First-principles data

formula  symmetry  method  calculated VBM–CBM gap [eV]
Ag$_{2}$HgGeTe$_{2}$Se$_{2}$  C2  r2SCAN+rVV10  0.2
KInTe$_{2}$  I4/mcm  r2SCAN+rVV10  1.3
CaZnSi$_{2}$P$_{4}$  I-4  HSE06  1.8
Ca$_{4}$Sb$_{2}$Te  Fd-3m  HSE06  1.7
Rb2TiW3O12  R-3m  an optimally tuned hybrid with spin-orbit coupling  4.0
Ga$_{4}$GeSb$_{2}$Te  I-42m  G0W0 with spin-orbit coupling  0.6
Ga$_{4}$Sb$_{3}$N  P-43m  HSE06  0.0
RbCuPdSe$_{5}$  P2$_{1}$/m  HSE06  1.8
LuTa$_{3}$O$_{9}$  P2$_{1}$/m  HSE06  4.1
InAsSe  Pm  G0W0 with spin-orbit coupling  1.8
ZrSn$_{2}$F$_{8}$  C2/m  HSE06  4.9
BaGaAlTe$_{4}$  P4/nbm  HSE06  1.7
Ca$_{2}$TiRuO$_{6}$  P2$_{1}$/c  r2SCAN  0.0
Zn$_{3}$PI$_{2}$Br  Pm  G0W0 with spin-orbit coupling  3.0
Cd$_{8}$InAl$_{7}$Sb$_{8}$Te$_{8}$  P1  HSEsol  1.7
orthorhombic perovskite barium hafnium sulfide  -  HSE06  2.0